{"compound": "the reaction CoCl* + H* → Co* + HCl* on Si-terminated CoSi2(111) precovered with 8.1 Cl per nm²", "system": "1.12 nm² cell", "method": "harmonic transition-state theory on r²SCAN+rVV10//rev-vdW-DF2", "remark": "the same calculation in rev-vdW-DF2 missed its lab check on clean surfaces' barriers; the layer rearranges into a higher form than its reference, and a lower one may exist; the surface itself rearranges; only an estimate, as no saddle converged; may be too fast, as any rise to the separated fragments isn't counted", "log10 of the forward rate constant in s⁻¹ (200 °C, per site at unit coverages)": -5.0, "log10 of the forward rate constant in s⁻¹ (300 °C, per site at unit coverages)": -1.8, "log10 of the forward rate constant in s⁻¹ (400 °C, per site at unit coverages)": 0.5}
{"compound": "Si(100)-(2×1), with one NH2 and one H on each dimer, and every NH2 on the same side of the row", "system": "surface N atom (bonded to H and Si, and to Hf of the adsorbate; level with the adsorbate-free surface's top heavy atom) beside the adsorbed product of the step N-H* + Hf(NEtMe)4 → N-Hf(NEtMe)3* + HNEtMe, coverage 0.85 per nm²", "method": "r²SCAN ΔSCF on r²SCAN+rVV10 geometries", "remark": "its lab check passed, but had no case like this; the product may have lower forms", "core-level N 1s binding energy (from the vacuum level of the adsorbate-free surface, calibrated to one measured line) [eV]": 400.86}
{"compound": "surface reaction between Al(CH3)3F* and MoF5* giving Al(CH3)2F* and Mo(CH3)F5* on molybdenum (321)", "method": "RPBE//rev-vdW-DF2", "remark": "this method puts whole depositions too far uphill; a bond is so stretched that an adsorbate may be little more than its pieces", "reaction energy (each species adsorbed separately) [eV]": 0.58}
{"compound": "gaseous HfCl4(AsH3)⁻", "system": "doublet, anion of: (arsine)tetrachlorohafnium", "method": "ωB97X-D3(BJ)", "highest Hirshfeld spin population on one Cl atom": 0.07, "Hirshfeld spin population on the arsine ligand": 0.18}
{"compound": "H-atom loss on electron ionization of gaseous SbH2Br (products: SbHBr⁺ + H + 2 e⁻)", "method": "r²SCAN-D4//ωB97X-D3(BJ)", "remark": "not checked against measurements", "thermochemical threshold energy at 0 K [eV]": 11.01}
{"compound": "hexagonal Ru", "space_group": "P6_3/mmc, no. 194", "system": "V_Ru at the I1 basal-plane stacking fault on (0001)", "method": "RPBE on r²SCAN geometries", "remark": "not checked against measurements; the reference site may not be converged", "segregation energy (on the site nearest the fault plane, negative if bound) [eV]": -0.140, "segregation energy (on the lowest site near the fault, negative if bound) [eV]": -0.154}
{"compound": "Al at the Σ7 (111) twist grain boundary in fcc Cu", "system": "substituting for Cu, 0.86 solute atoms per nm²", "method": "r²SCAN", "remark": "the solute changed the boundary's structure", "shortest Al-Cu distance [Å]": 2.48, "Bader charge of the Al solute [e]": 1.71, "expansion normal to the boundary, relative to the clean one [Å]": 0.01}
{"compound": "Si nitride Si-N bond cleavage by F⁻ (Si(OH)3-NHSiH3 cluster, water as solvent)", "system": "3 further explicit waters, etchant at 1 mol/L, associative path", "method": "ωB97M-V/SMD//B3LYP-D4", "remark": "this method missed its lab check", "electronic energy of the third intermediate relative to the separated reactants (adduct) [kJ/mol]": -32.9, "electronic energy of the fourth transition state relative to the separated reactants (Si-N breaks) [kJ/mol]": -29.0, "electronic energy of the product complex relative to the separated reactants [kJ/mol]": -70.6}
{"compound": "amorphous SiO2 with 4.1×10¹⁴ OH/cm²", "system": "reaction [C5H13O2Si]* + Ru(dmbd)(CO)3 → [C5H13O2Si]Ru(dmbd)(CO)2* + CO (Ru(dmbd)(CO)3 = tricarbonyl(2,3-dimethylbutadiene)ruthenium) at a full inhibitor layer of trimethoxy(propyl)silane (bound by Si(nPr)(OMe)3 + H* → SiC5H13O2* + CH4O; 2.8 per nm²), 1.45 nm² cell", "method": "optB88-vdW//r²SCAN+rVV10", "remark": "not checked against measurements; one patch of a glass that a learned potential made; the slab has a lower form", "transition-state energy (relative to the separated reactants) [eV]": 1.11, "activation barrier (from the adsorbed state) [eV]": 1.89, "reaction energy (from the separated reactants to the adsorbed products) [eV]": 1.09, "reaction energy (from the separated reactants to the separated products) [eV]": 1.22}
{"compound": "bare W(110) slab", "system": "surface W atom (bonded to 10 W, and to Si of the adsorbate; level with the adsorbate-free surface's top heavy atom) beside reacted SiHCl3 (split into Cl2HSi (on W) and Cl (on W)), coverage 0.88 per nm²", "method": "RPBE ΔSCF on r²SCAN+rVV10 geometries", "remark": "its lab check passed, but had no case like this; other products may be lower", "core-level W 4f7/2 binding energy (from the Fermi level, calibrated to one measured line) [eV]": 31.22, "core-level W 4f7/2 binding-energy shift (relative to the substrate's own line) [eV]": -0.17}
{"compound": "O_i defect in amorphous In-Ga-Zn oxide, cation ratio In:Ga:Zn = 3:2:1", "system": "at a site where it rests at charge 0 as a peroxide ion, with O bonded to In at 2.13 Å, In at 2.27 Å, and O bonded to In at 2.23 Å, In at 2.25 Å, In at 2.34 Å, Fermi level at the conduction band minimum, against ½O2", "method": "HSE06 (relaxed in HSE06)", "remark": "a learned potential made the glass; not checked against measurements, and a related check on crystals missed; one site in one model", "formation energy (charge 0) [eV]": 1.13, "formation energy (charge -1) [eV]": 0.43, "formation energy (charge -2) [eV]": -0.93}
{"compound": "gas-phase reaction WO2I2 → WO2I + I", "method": "rev-vdW-DF2//PBE0-D3(BJ)", "remark": "not checked against measurements", "reaction enthalpy at 298 K [kJ/mol]": 320.5}
{"compound": "amorphous In-Ga-Zn-O (In:Ga:Zn = 1:3:2)", "system": "H atom (neighbours Zn at 1.60 Å (which has 3 O), Ga at 1.95 Å (4 O); nearest O at 2.46 and 2.52 Å) at an O vacancy holding one H (charge 0; as H on metal; the missing O was bonded to 2 Ga and 1 Zn; nearest metals Ga at 1.9 Å, Zn at 1.9 Å, Ga at 2.5 Å, Ga at 3.2 Å and In at 3.4 Å)", "method": "r²SCAN", "remark": "a learned potential made the glass; this form is never the stable one in HSE06", "net s spin on the atom (in its PAW sphere) [electrons]": 0.003}
{"compound": "O-deficient site (V_O) with added H close to the a-HfO2/a-Al2O3 interface", "system": "0.1 Å into the amorphous Al2O3 from interface 1", "method": "HSE06", "remark": "one site in one model; shallow levels aren't counted; the passivant doesn't stay bonded at the defect; its depth differs with its charge", "stable charge with the Fermi level at the VBM of amorphous HfO2 [e]": 3, "stable charge with the Fermi level at the CBM of amorphous HfO2 [e]": -1}
{"compound": "amorphous InGaZnO4", "system": "Ga atom (bonded to 4 O; 3.90 Å from the defect) at interstitial H (charge -1; as H on metal; nearest metals In at 1.9 Å, In at 2.0 Å, Zn at 3.3 Å, Zn at 3.3 Å and Ga at 3.3 Å)", "method": "HSE06 on r²SCAN geometries", "remark": "such values missed their lab check; a learned potential made the glass; usually not the lowest form at this charge", "quadrupole coupling C_Q of ⁷¹Ga [MHz]": 27.8}
{"compound": "appearance of Br⁺ from gaseous AlBr3 under electron impact (co-products: AlBr2 + 2 e⁻)", "method": "B2GP-PLYP-D3(BJ)//ωB97X-D3(BJ)", "remark": "not checked against measurements", "thermochemical threshold energy at 0 K [eV]": 15.81}
{"compound": "monoclinic HfO2", "space_group": "P2_1/c, no. 14", "system": "hydrogen-titanium pair (H_{i}–Ti_{Hf}), charge 0, spin 1/2, about C1 symmetry, nucleus: Ti with 7 O at 2.08 to 2.20 Å and 1 H at 2.20 Å, part of the defect and with the most spin", "method": "HSE06", "net spin on the atom (in its Voronoi cell) [electrons]": 0.900, "net s spin on the atom (in its PAW sphere) [electrons]": 0.005, "net p spin on the atom (in its PAW sphere) [electrons]": 0.007, "net d spin on the atom (in its PAW sphere) [electrons]": 0.870}
{"compound": "monoclinic P21/c ZrO2 with 3.12% cation-site Mg doping and 1.56% of O sites vacant for charge compensation", "system": "clamped to the polar phase's (111) plane at +2% biaxial strain, in its own lowest orientation, one quasi-random Zr31MgO63 cell", "method": "r²SCAN", "remark": "not checked against measurements", "shortest edge of the pseudocubic cell [Å]": 4.990, "middle edge of the pseudocubic cell [Å]": 5.156, "longest edge of the pseudocubic cell [Å]": 5.340}
{"compound": "the gas-phase reaction Ru(C2H5)Cp(CO)2 + SiH(OSiH3)3 → Ru(Si(OSiH3)3)Cp(CO)2 + C2H6", "system": "second reactant: a molecular model of a hydride; surface modeled: silica", "method": "transition-state theory with Eckart tunneling on r²SCAN-D4//ωB97X-D3(BJ)", "remark": "not checked against measurements; part of the path wasn't followed, so the barrier may be higher; a far lower saddle may exist", "log10 of the rate constant in cm³ molecule⁻¹ s⁻¹ (100 °C, high-pressure limit)": -30.1, "log10 of the rate constant in cm³ molecule⁻¹ s⁻¹ (200 °C, high-pressure limit)": -27.1, "log10 of the rate constant in cm³ molecule⁻¹ s⁻¹ (300 °C, high-pressure limit)": -25.1, "log10 of the rate constant in cm³ molecule⁻¹ s⁻¹ (400 °C, high-pressure limit)": -23.6}
{"compound": "gaseous ScCl2(OMe)", "system": "name: dichloro(methoxo)scandium", "method": "binary-encounter-Bethe (BEB) theory on Hartree-Fock orbitals with an ωB97M-V threshold", "remark": "not checked against measurements; Hartree-Fock's electronic state may differ from DFT's", "total electron-impact ionization cross section at 100 eV [Å²]": 13.2, "total electron-impact ionization cross section at 200 eV [Å²]": 10.6, "total electron-impact ionization cross section at 500 eV [Å²]": 6.23, "total electron-impact ionization cross section at 1000 eV [Å²]": 3.79}
{"compound": "4H-SiC", "system": "silver replacing silicon (Ag_{Si}), 4H polytype, hexagonal (h) Si site, neutral, 3 unpaired electrons, averaged over directions", "method": "r²SCAN + T-matrix and Boltzmann transport", "remark": "this method missed its lab check; leaves out scattering by the defect's spin or reorientation", "threshold defect concentration (lowering the lattice thermal conductivity at 300 K by 10%) [cm⁻³]": 1.5e+18, "threshold defect concentration (lowering the lattice thermal conductivity at 300 K by 50%) [cm⁻³]": 4.6e+19}
{"compound": "reaction Cu(CF3C(O)CC(CF3)O)(hfac)* → Cu(hfac)* + CF3C(O)CC(CF3)O* on Al-terminated θ-CuAl2(001)", "system": "hfac: hexafluoroacetylacetonate", "method": "rev-vdW-DF2", "remark": "this method missed its lab check; the saddle has no imaginary mode on a rigid slab; the surface itself rearranges; further bonds break past the saddle", "activation barrier from the adsorbed reactant [eV]": 0.74}
{"compound": "an N dangling bond (backed by three Al) with S in place of the N near the interface of Al2O3 on Al0.25Ga0.75N(0001)", "system": "1.3 Å into the Al0.25Ga0.75N from interface 2, the N face, (000-1), of Al0.25Ga0.75N against Al2O3", "method": "HSE06", "remark": "one site in one model", "net spin moment (charge state 0) [μB]": 0.00, "length of the S atom's shortest bond, to Al (charge state 0) [Å]": 2.231, "intrinsic atomic orbital (IAO) charge of the S atom (charge state 0) [e]": -0.32}
{"compound": "amorphous In-Zn oxide (In:Zn = 1:3)", "system": "O atom (bonded to 2 In and 2 Zn; 2.80 Å from the defect) at an O vacancy holding one H (charge -1; as H on metal; the missing O was bonded to 1 In and 3 Zn; nearest metals Zn at 1.5 Å, Zn at 2.0 Å, Zn at 2.1 Å, In at 2.1 Å and In at 3.5 Å)", "method": "r²SCAN", "remark": "such values missed their lab check; a learned potential made the glass; it may ionize in a larger cell; metals trap two of the electrons, and in HSE06 such forms are almost never as stable as charge +1", "quadrupole coupling C_Q of ¹⁷O [MHz]": 4.08, "field-gradient asymmetry η": 0.48}
{"compound": "polar o-HfO2 with 12.5% of the cations replaced by Bi and 3.12% of the O sites left vacant as compensation", "system": "stress-free, one quasi-random Hf28Bi4O62 cell, uniform polarization reversal with oxygen crossing the cation planes, through Pbcm", "method": "LDA", "remark": "the same calculation in r2SCAN+rVV10 missed its lab check; real films switch at far lower fields", "intrinsic coercive field from the path's steepest slope (forward) [MV/cm]": 18.4, "intrinsic coercive field from the path's steepest slope (backward) [MV/cm]": 16.0}
{"compound": "gaseous Se(SiH3)⁻", "system": "singlet, anion of: (silyl)selenium", "method": "ωB97X-D3(BJ)", "Hirshfeld charge on the Se atom [e]": -0.68, "Hirshfeld charge on the silyl ligand [e]": -0.33}
{"compound": "gaseous Zn(OH)⁺", "system": "singlet, cation of: hydroxozinc", "method": "ωB97X-D3(BJ)", "harmonic wavenumber (mode 1 of 3 in ascending order) [cm-1]": 705, "harmonic wavenumber (mode 2 of 3 in ascending order) [cm-1]": 872, "harmonic wavenumber (mode 3 of 3 in ascending order) [cm-1]": 3807}
{"compound": "clean NiAl(110)", "system": "MoCl5 adsorbed on a full inhibitor layer of aniline (bound by aniline → C6H6N* + ½ H2; 4.3 per nm²), less one molecule per cell,, 0.92 nm² cell", "method": "optB88-vdW//r²SCAN+rVV10", "remark": "not checked against measurements; the inhibitors move aside, over an unknown barrier", "molecular adsorption energy (negative if bound) [eV]": -2.26}
{"compound": "θ-TaN", "space_group": "P-6m2, no. 187", "system": "interstitial carbon (C_{i}), in the lowest form on its migration path", "method": "PBEsol", "remark": "a rival form or path lies close; a doubtful electronic state; not checked against measurements", "lowest principal value of the elastic dipole (positive if it expands the crystal) [eV]": 23.6, "middle principal value of the elastic dipole (positive if it expands the crystal) [eV]": 23.6, "highest principal value of the elastic dipole (positive if it expands the crystal) [eV]": 37.5}
{"compound": "AlN", "system": "nitrogen–aluminum divacancy (V_{N}–V_{Al}), charge -1, spin 1/2, about Cs symmetry, nucleus: Al with 4 N at 1.87 to 1.93 Å, 5.05 Å from the atom with the most spin, mean of 2 alike", "method": "HSE06", "remark": "the isotropic part lacks core polarization", "principal ²⁷Al hyperfine value (smallest in size) [MHz]": 5.46, "principal ²⁷Al hyperfine value (middle in size) [MHz]": 5.61, "principal ²⁷Al hyperfine value (largest in size) [MHz]": 7.87}
{"compound": "exchange reaction TiF4(g) + AlH3(g) → TiHF3(g) + AlH2F(g)", "method": "transition-state theory with Eckart tunneling on ωB97M-V//ωB97X-D3(BJ)", "remark": "not checked against measurements; in ωB97M-V at 300 °C it's limited by collisions, so only an upper bound; overstated, as the saddle lies below the reactants", "log10 of the reaction probability per collision (100 °C, high-pressure limit)": 0.0, "log10 of the reaction probability per collision (200 °C, high-pressure limit)": 0.0, "log10 of the reaction probability per collision (300 °C, high-pressure limit)": -0.1, "log10 of the reaction probability per collision (400 °C, high-pressure limit)": -0.2}
{"compound": "2H-WSe2", "system": "ruthenium replacing tungsten (Ru_{W}), with the pure elements as reservoirs", "method": "rev-vdW-DF2 with HSE06 band edges", "remark": "not checked against measurements", "formation energy with Fermi level in mid gap [eV]": 1.98, "most stable charge with Fermi level in mid gap [e]": 0.00}